Simulation summary

Within transition-state theory with Eckart tunneling on r²SCAN-D4//ωB97X-D3(BJ), the homogeneous gas-phase protolytic reaction between TiF₄ and H₂O₂ producing Ti(OOH)F₃ and HF (remark: the same calculation in ωB97M-V missed its lab check on rates) is found to have a log10(k∞/cm³ molecule⁻¹ s⁻¹) at 100 °C of -15.5, a log10(k∞/cm³ molecule⁻¹ s⁻¹) at 200 °C of -15.2, a log10(k∞/cm³ molecule⁻¹ s⁻¹) at 300 °C of -14.9 and a log10(k∞/cm³ molecule⁻¹ s⁻¹) at 400 °C of -14.8.
The reaction Si-H + HCl → Si-Cl + H2 of one molecule with one Si-H bond in hydrogenated amorphous silicon carbon nitride (SiCN:H) with 39 at.% H (model composition Si₃₆N₂₂C₂₈H₅₄) (at the bond with the lowest transition state found) was studied in r²SCAN on r²SCAN+rVV10 geometries (remark: barely checked against measurements; the glass is a bond-switching model; probably about 0.2 eV too low, to judge by coupled cluster on molecules), where its activation energy Ea from the lowest-energy pre-reaction state at the bond equals 0.28 eV.
A Zn atom (bonded to 4 O at 1.88 to 2.08 Å) (the higher in coupling of 2 such) in amorphous In-Zn mixed oxide with a molar In-to-Zn ratio of 1:5 (defect-free, quenched sample 1) was studied in LAK on r²SCAN geometries (remark: such values missed their lab check; a learned potential made the glass), where its nuclear quadrupole coupling constant C_Q of ⁶⁷Zn equals -29.2 MHz.
Within optB88-vdW//rev-vdW-DF2, cyclo-CH₂CH₂CHCHCH₂CHCHCH adsorbed on the Al/Ir-terminated IrAl(110) surface (remark: the same calculation in rev-vdW-DF2 missed its lab check) is found to have a formation energy relative to CH₄(g) and H₂(g) of 7.09 eV.
Within LAK on r²SCAN geometries, an O vacancy (charge +1; the missing O was bonded to 2 In and 1 Ga; nearest metals In at 1.7 Å, In at 2.1 Å, Ga at 2.1 Å, Ga at 3.2 Å and Zn at 3.4 Å) in a-In–Ga–Zn–O with cation ratio In:Ga:Zn = 2:1:2 (remark: not checked against measurements; a learned potential made the glass; it may ionize in a larger cell; this form is never the stable one in HSE06) is found to have a square root of the second central moment of the full EPR spectrum due to In, Ga and H hyperfine interactions of 267.2 mT, a second-moment width √M2 of the full In, Ga and H ESR hyperfine envelope omitting the nucleus with the largest share of M2 of 77.7 mT and a normalized participation ratio of the spin density (~160-atom cell) of 0.060.
Within PBE0-D3(BJ)//ωB97X-D3(BJ), gaseous La(OMe)2⁻ (singlet, anion of: dimethoxolanthanum) is found to have a relative electronic energy of the triplet (singlet = 0) of 0.35 eV.
Within r²SCAN, an O vacancy with added H and F near the interface of amorphous Al2O3 on amorphous InGaZn4O7 (0.1 Å into the amorphous Al2O3 from interface 1) (remark: one site in one model; a nearby site is lower; a lower state of another sort isn't counted; a lower structure may be missing; not checked against measurements) is found to have a defect passivation energy versus isolated H₂ and F₂ molecules, negative if exothermic, EF at mid-gap of amorphous InGaZn₄O₇ of -5.59 eV and a passivation reaction energy (negative if exothermic) from HF (Fermi level at mid-gap of amorphous InGaZn4O7) of -2.77 eV.
Within ωB97M-V without VV10//ωB97X-D3(BJ), gaseous V(iPr)Cl3 (name: trichloro(isopropyl)vanadium) (remark: not checked against measurements) is found to have a mean static electronic polarizability ⟨α⟩ of 17.9 Å^3.
Within r²SCAN+rVV10, H-adsorbed InP(110) (θ = 10.9 H/nm², initially adsorbate-free surface) (1.47 nm² cell) (remark: a rebuilt layer, which a real surface needn't reach) is found to have a mean Bader charge of added H bonded to 1 In of -0.34 e and an average H–In distance for added H with 1 bonded In neighbours of 1.728 Å.
A Ga atom (with a share of the trapped electrons; neighbours O at 1.81, 1.84, 1.84 and 1.93 Å; nearest metal In at 3.00 Å; 2.29 Å from the defect) at an O vacancy (charge 0; the missing O was bonded to 1 In, 1 Ga and 2 Zn; nearest metals In at 1.6 Å, Zn at 1.8 Å, Ga at 2.3 Å, Zn at 2.8 Å and Ga at 3.4 Å) in amorphous InGaZnO4 (cooled at 270 K/ps) was studied in HSE06 ΔSCF on r²SCAN geometries (remark: not checked against measurements; a learned potential made the glass), where its Ga 2p core-level shift (CLS) from the mean Ga binding energy in the pristine film equals -0.03 eV.
Within HSE, an As-on-O substitution in α-quartz germanium dioxide in P3₁21 is found to have a d_min(As–O), q = +5 of 1.88 Å, an off-center distance of the As dopant, charge state +5 of 1.80 Å, a d_min(As–O), q = +4 of 1.88 Å, an off-center distance of the As dopant, charge state +4 of 1.86 Å, a d_min(As–O), q = +3 of 1.71 Å and an off-center distance of the As dopant, charge state +3 of 1.72 Å.
the gas-phase dissociative ionization e⁻ + CoCp(CO)(NH3) → CoCp(NH3) + CO⁺ + 2 e⁻ was studied in r²SCAN-D4//ωB97X-D3(BJ) (remark: not checked against measurements; the double hybrid and the other functionals disagree; a ground state's spin is unsure), where its thermodynamic threshold energy at 0 K equals 15.49 eV.
Within RPBE//rev-vdW-DF2, the elementary step WOI* + * → WO* + I* on W(110) (remark: this method puts whole depositions too far uphill) is found to have an energy of reaction with all species adsorbed separately of 0.36 eV.
Within optB88-vdW//rev-vdW-DF2, the reaction CHC(O)O* → CC(O)O* + H* on Ir(211) (remark: the same calculation in rev-vdW-DF2 missed its lab check; the saddle has no imaginary mode on a rigid slab; the saddle is mainly another motion than the bond's breaking) is found to have an Ea from the adsorbed reactant of 0.87 eV.
Within r²SCAN, 4H-SiC:Bi (P63mc, 1.56% of Si sites, [Bi] = 7.6×10²⁰ cm⁻³) (periodic array of neutral dopants, site beside 4 C (quasi-cubic), at the undoped r2SCAN lattice, site symmetry 3m, no spin-orbit coupling) (remark: not checked against measurements; another form is close in energy, and other methods may prefer it; its carriers are neither clearly free nor bound) is found to have a shift of the valence band maximum on doping, referenced to the host atomic cores of -0.016 eV, a VBM spectral weight of 97 % and an atom-projected weight of Bi at the valence band edge EV of 0.8 %.
the MoO₂Cl₂* + Al* → MoO₂Cl* + AlCl* step on the (111) surface of Mo was studied in rev-vdW-DF2 (remark: this method missed its lab check), where its ΔE‡ from the separately adsorbed reactants equals 0.53 eV.
Within transition-state theory on rev-vdW-DF2//r²SCAN+rVV10, the reaction O-AlMe2* → O-Al(CH2)* + CH4 (hydrogen transfer between ligands; following O-H* + AlMe3 → O-AlMe2* + CH4; the grafted Al is bonded to one O and one OH of the surface) on hydroxylated alpha-Al₂O₃ (0001) surface with 15.3 bridging OH groups per square nanometre (1.37 nm² cell) (remark: not checked against measurements; a lower path may exist) is found to have a log10 of the rate constant in s⁻¹ at 100 °C of -23.2, a log10 of the rate constant in s⁻¹ at 200 °C of -15.6, a log10 of the rate constant in s⁻¹ at 300 °C of -10.6 and a log10 of the rate constant in s⁻¹ at 400 °C of -7.1.
Within HSE, the Mg–vacancy complex (Mg_Hf–V_O) in baddeleyite-type hafnium oxide (charge -1, spin 1/2, on the O site with 3 Hf at a mean 2.08 Å, about C1 symmetry, nucleus: Hf with 7 O at 2.05 to 2.25 Å, 3.38 Å from the atom with the most spin) (remark: hardly checked against measurements for such a metal; the orbital term is left out, and may be large; the isotropic part lacks core polarization) is found to have a smallest-magnitude principal value of the ¹⁷⁷Hf hyperfine tensor of 19.3 MHz, a ¹⁷⁷Hf A-tensor eigenvalue of intermediate magnitude of 20.1 MHz and a largest-magnitude principal value of the ¹⁷⁷Hf hyperfine tensor of 21.2 MHz.
the reaction C₂H₃(g) + e⁻ → C₂H₂⁺(g) + H(g) + 2e⁻ (parent molecule: vinyl radical) was studied in r²SCAN-D4//ωB97X-D3(BJ) (remark: not checked against measurements), where its thermodynamic threshold energy at 0 K equals 12.91 eV.
the gas-phase dissociative ionization e⁻ + Ti(OEt) → Ti⁺ + OEt + 2 e⁻ was studied in ωB97M-V//ωB97X-D3(BJ) (remark: not checked against measurements; unsure, as CCSD(T) disagrees; a ground state's spin is unsure; a structure keeps a stray imaginary mode), where its thermodynamic threshold energy at 0 K equals 10.37 eV.
Within r²SCAN ΔSCF on r²SCAN+rVV10 geometries, a surface O atom (bonded to H and 3 Mg, and to Al of the adsorbate; donating 2 H bonds to O; 0.3 Å above the adsorbate-free surface's top heavy atom) beside intact adsorbed AlMe2Cl on hydroxylated (111) surface of MgO with a bridging OH coverage of 13.1 nm⁻² (coverage 1.09 per nm²) (remark: its lab check passed, but had no case like this) is found to have an O 1s binding energy (referenced to the vacuum level of the adsorbate-free surface, calibrated to one measured line) of 535.05 eV, an O 1s chemical shift referenced to the substrate's own O 1s line of 2.82 eV, an initial-state component of the O 1s binding energy shift with respect to the substrate line of 2.39 eV and a final-state contribution to the O 1s core-level shift relative to the substrate peak of 0.43 eV.
a single Rh adatom at an A step (with a square microfacet), with Si in every second site of its edge, of Rh(111) was studied in GGA-PBEsol (remark: the same calculation in r2SCAN+rVV10 missed its lab check on metal adatoms; the added element's arrangement is assumed; one such structure, met by chance), where its E_ads (free-atom reference) after it has entered or rearranged the surface equals -6.770 eV.
The F–H complex (F_O–Hᵢ) in beta-gallium oxide in C2/m (charge 0, at a 3-fold site of O, C1 symmetry, local vibrational mode: the 2nd highest of 3, mainly a stretch of Ga-H) was studied in HSE06 at r²SCAN's lattice, where its vibrational frequency in the harmonic approximation equals 1316 cm⁻¹.
monolayer MoS2, after adsorbing 8.6 Cl per nm² (1.40 nm² cell) was studied in r²SCAN+rVV10 (remark: a rebuilt layer, which a real surface needn't reach), where its mean Bader charge of added Cl bonded to 1 Mo equals -0.42 e and its average Cl–Mo distance for added Cl with 1 bonded Mo neighbours equals 2.292 Å.
a shorted capacitor of polar (Pca21) Hf0.5Zr0.5O2 (001) between Mo(110) electrodes (8 cation planes thick, ordered alloy, bcc Mo strained to fit the film, abrupt single-domain model, polarization counted from cubic fluorite, with Nb in place of all the outermost cations and 1/2 O added for each outermost cation at its top interface, polarized away from the top interface) was studied in RPBE on r²SCAN+rVV10 geometries (remark: the same calculation in HSE06 missed its lab check), where its EC − EF at the interface that the polarisation points away from equals 1.87 eV, its n-type Schottky barrier with polarisation pointing towards the interface equals 1.29 eV, its p-type Schottky barrier with polarisation pointing away from the interface equals 2.29 eV and its depth of the valence-band maximum below the electrode Fermi level (P toward the interface) equals 2.87 eV.
Within transition-state theory on rev-vdW-DF2//r²SCAN+rVV10, MoF6 adsorbed on a full inhibitor layer of acetylacetone (enol) (bound by Hacac → C5H7O2* + H*; 0.7 per nm²) on OH-terminated amorphous SiO₂ (4.1 OH nm⁻²) (1.45 nm² cell) (remark: not checked against measurements; one patch of a glass that a learned potential made; the slab has a lower form; with estimated vibrations) is found to have an Ea(molecular desorption, 400 °C) in the Arrhenius rate law of 0.45 eV, a 250 °C rate constant for desorption as the intact molecule, as log10(k/s⁻¹) of 11.0, a 400 °C rate constant for desorption as the intact molecule, as log10(k/s⁻¹) of 12.0 and a 550 °C rate constant for desorption as the intact molecule, as log10(k/s⁻¹) of 12.6.
Within a collision-limit estimate on ωB97M-V//PBE0-D3(BJ) with Lindemann falloff, the gas-phase reaction SiI3CH2CHCH2 → CH2CHCH2 + SiI3 (remark: not checked against measurements) is found to have a decadic logarithm of the maximum rate coefficient in s⁻¹ at 300 °C in 100 Pa of N₂ of -7.6.
an O vacancy with added 2 H near the interface of amorphous HfO2 on amorphous InGa3Zn2O8 (6.3 Å into the amorphous InGa3Zn2O8 from interface 1) was studied in HISS (remark: one site in one model; a nearby site is lower; a lower state of another sort isn't counted; a lower structure may be missing; the passivant doesn't stay bonded at the defect; not checked against measurements), where its total detachment energy of 2 H to free atoms at unchanged charge state +2 equals 6.81 eV.
the gas-phase reaction CH3C(O)OH + SiH(NH2)3 → H2 + Si(NH2)3(OC(O)(CH3)) (second reactant: a molecular model of a hydride on nitride; surface modeled: silicon nitride) was studied in ωB97X-D3(BJ), where its H-H distance (new bond in the first product) equals 0.76 Å, its H-H Mayer bond order (new bond in the first product) equals 1.00, its length of the new silicon–oxygen bond in the second reaction product equals 1.70 Å, its Mayer bond index for the Si-O bond formed in the second product equals 1.00 and its Hirshfeld atomic charge of Si in the second reaction product equals 0.50 e.
gaseous Mo(dmamp)2(NtBu)2 (from the crystal with space group P-1, 2 formula units per primitive cell, hypothetical packing copied from the W analogue) was studied in rev-vdW-DF2, where its magnitude of the molecular dipole equals 1.39 D, its ⟨Mo–N⟩ equals 1.992 Å and its ⟨Mo–O⟩ equals 1.958 Å.
sphalerite-structure GaN:Sc (25 at.% of cations) (stress-free, one quasi-random Ga36Sc12N48 cell) was studied in HSE06 on r²SCAN+rVV10 geometries (remark: not checked against measurements), where its total energy difference with respect to the wurtzite phase equals 56.6 meV per formula unit.
The reaction aniline → NHPh* + H* (by N-H scission) on clean Cu(111) surface (0.88 nm² cell) was studied in r²SCAN+rVV10, where its Bader charge on the reacting N atom in the transition state equals -1.12 e and its Bader charge on the reacting H atom in the transition state equals -0.03 e.